Computed values

According to HSE06, KAlSe$_{2}$ (R$\bar{3}$m, rhombohedral) has a calculated band gap of 2.7 eV.